Calculated properties

formula, symmetry, case, functional, remark, result
Au₂SnBr₆, "R3̄, rhombohedral", at 4 GPa, HSE06+D3, -, calculated smallest direct gap 1.442 eV
TiVCo₂P₂, "P4̄m2, tetragonal", -, r²SCAN+rVV10, -, heat of formation -0.81 eV per atom
Al₂NP, "Pmc2₁, orthorhombic", -, r²SCAN, -, me* 0.26 m_e
CaZn₂Ge₂, "C2/m, monoclinic", -, MACE-MPA-0 (machine-learned potential), doubtful; without LO-TO splitting, ω_max(Γ) 225 cm^-1
Zn₂PtO₄, "Cmmm, orthorhombic", -, GGA-PBEsol, -, me* 0.29 m_e
SrGeNb₂O₈, "C2/m, monoclinic", "biaxially strained by -3% in the (001) plane, cell otherwise fixed", r²SCAN, without LO-TO splitting, ω_max(Γ) 917 cm^-1
Cu₂SiS₃, "Cmc2₁, orthorhombic", ε_biax = -2% in the (001) plane, GGA-PBEsol, without LO-TO splitting, ω_max(Γ) 561 cm^-1
LaLu₃N₂Se₂F₂, "Cm, monoclinic", -, PET-MAD-S 1.6 (machine-learned potential), -, bulk modulus K 71 GPa